{"formula": "Lu1 N3 Zr2", "sg": "I4/mmm", "xc": "DFT (PBEsol)", "bulk modulus B_0 [GPa]": 242}
{"formula": "ordered Mg0.4Cd0.2Zn0.4Se", "sg": "I-4m2", "xc": "DFT (PBEsol)", "bulk modulus B_0 [GPa]": 55}
{"formula": "Ag1 S1 Tl1", "sg": "P4/nmm", "xc": "vdW-DF2", "bulk modulus B_0 [GPa]": 27}
{"formula": "Mo6PtAg", "sg": "Pm-3", "xc": "EAM (force field)", "bulk modulus B_0 [GPa]": 237}
{"formula": "Ti2SiSn", "sg": "I-4m2", "xc": "DFT (PBEsol)", "bulk modulus B_0 [GPa]": 130}
{"formula": "Co1 Cu1 Ni1", "sg": "P3m1", "xc": "DFT (PBEsol)", "bulk modulus B_0 [GPa]": 209}
{"formula": "Nb1 Se6 Ti2", "sg": "R-3", "xc": "rVV10", "bulk modulus B_0 [GPa]": 41}
{"formula": "ordered Mg0.75Cd0.25Se", "sg": "Cm", "xc": "r2SCAN meta-GGA", "bulk modulus B_0 [GPa]": 51}
{"formula": "Co4 Rh1", "sg": "I4/m", "xc": "SevenNet-l3i5 (machine-learned potential)", "bulk modulus B_0 [GPa]": 209}
{"formula": "ordered Cs1.5Rb1.5Au2I", "sg": "C2/m", "xc": "DFT (PBEsol)", "bulk modulus B_0 [GPa]": 10}
{"formula": "Ga4 Mg1 Sr1", "sg": "P-6m2", "xc": "HSE06 hybrid DFT", "bulk modulus B_0 [GPa]": 46}
{"formula": "As4 Ba3 Mg2", "sg": "C2/m", "xc": "PET-OMAD-S+D3(BJ) (machine-learned potential)", "bulk modulus B_0 [GPa]": 45}
{"formula": "In1 Pt2 Zn1", "sg": "Pmm2", "xc": "DFT (PBEsol)", "bulk modulus B_0 [GPa]": 176}
{"formula": "Mn1 Ta1 Zr2", "sg": "Immm", "xc": "MACE-MPA-0 (machine-learned potential)", "bulk modulus B_0 [GPa]": 134}
{"formula": "Ga1 Gd3 O6", "sg": "R3", "xc": "r2SCAN meta-GGA", "bulk modulus B_0 [GPa]": 145}
{"formula": "Bi1 Cu1 Li2 S4", "sg": "I-42m", "xc": "PET-MAD-S 1.6 (machine-learned potential)", "bulk modulus B_0 [GPa]": 43}
{"formula": "Ba3In2As4", "sg": "C2/c", "xc": "DFT (PBEsol)", "bulk modulus B_0 [GPa]": 40}
{"formula": "C8 La3 Y1", "sg": "Immm", "xc": "DFT (PBEsol)", "bulk modulus B_0 [GPa]": 106}
{"formula": "W3Te2S4", "sg": "P1", "xc": "rVV10", "bulk modulus B_0 [GPa]": 49}
{"formula": "Al2 S2 Se1", "sg": "Imm2", "xc": "r2SCAN meta-GGA", "bulk modulus B_0 [GPa]": 36}
{"formula": "Cl4 La4 S3 Se1", "sg": "Pm", "xc": "DFT (PBEsol)", "bulk modulus B_0 [GPa]": 71}
{"formula": "La1 Y1", "sg": "P-6m2", "xc": "PET-OMat-S (machine-learned potential)", "bulk modulus B_0 [GPa]": 30}
{"formula": "Ga1 Zn1 Zr1", "sg": "F-43m", "xc": "PET-OMat-S (machine-learned potential)", "bulk modulus B_0 [GPa]": 101}
{"formula": "InAl2As2Sb", "sg": "P3m1", "xc": "DFT (PBEsol)", "bulk modulus B_0 [GPa]": 59}